Computed values

Calculations on Rb3Cl2I [P-6m2, hexagonal] (at the lattice parameters of K3Cl2I) with MACE-MPA-0+D3(BJ) (machine-learned potential) yield a lowest optical phonon at the zone centre (negative if imaginary) of 59.16 cm⁻¹.
With PET-OMat-S+D3(BJ) (machine-learned potential), we obtain for Al2SeS [P-6m2, hexagonal] ((0001) in-plane biaxial strain of -0.8%) a lowest optical phonon at the zone centre (negative if imaginary) of 27.42 cm⁻¹.
Calculations on HfZrO4 [P-4m2, tetragonal] ((001) in-plane biaxial strain of -0.75%) with PET-OMat-S (machine-learned potential) yield a lowest optical phonon at the zone centre (negative if imaginary) of 84.71 cm⁻¹.
Calculations on CuAu-ordered Ga2PAs [P-4m2, tetragonal] with PET-OMat-S (machine-learned potential) yield a lowest optical phonon at the zone centre (negative if imaginary) of 83.63 cm⁻¹.
Calculations on BaLaBi [I4/mmm] with MACE-MPA-0 (machine-learned potential) yield a lowest optical phonon at the zone centre (negative if imaginary) of 42.31 cm⁻¹.
With CHGNet 0.3.0 (machine-learned potential), we obtain for ScAl3C3 [P6_3/mmc, hexagonal] a lowest optical phonon at the zone centre (negative if imaginary) of 57.27 cm⁻¹.
With PBEsol, we obtain for HfTiZr2O8 [I-42m, tetragonal] ((001) in-plane biaxial strain of +1.5%) a lowest optical phonon at the zone centre (negative if imaginary) of 90.37 cm⁻¹, a mean electronic relative permittivity of 5.693, a long-wavelength refractive index (mean over directions) of 2.386 and a birefringence (extraordinary less ordinary index) of -0.175.
With r2SCAN, we obtain for Th2Ag [I4/mcm] (on the lattice of Th2In) a lowest optical phonon at the zone centre (negative if imaginary) of 39.14 cm⁻¹.
Calculations on rocksalt KI (-0.5% uniaxial strain parallel to [110]) with PBEsol yield a lowest optical phonon at the zone centre (negative if imaginary) of 98.84 cm⁻¹, a mean electronic relative permittivity of 2.951 and a long-wavelength refractive index (mean over directions) of 1.718. When unstrained KI (Fm-3m) is measured, the electronic permittivity is 2.62. When unstrained KI (cubic, Fm-3m) is measured, the refractive index is 1.6664 (at 589 nm).
Calculations on NbW2Si6 [C222, orthorhombic] with MACE-MPA-0 (machine-learned potential) yield a lowest optical phonon at the zone centre (negative if imaginary) of 128.6 cm⁻¹.
With SevenNet-l3i5 (machine-learned potential), we obtain for NiAs-type NiTe [P63/mmc] (-1.5% biaxial strain in the (0001) plane) a lowest optical phonon at the zone centre (negative if imaginary) of 41.05 cm⁻¹.
Calculations on ZrSnS4 [P2/m, monoclinic] with PBE+D3(BJ) yield a lowest optical phonon at the zone centre (negative if imaginary) of 40.50 cm⁻¹.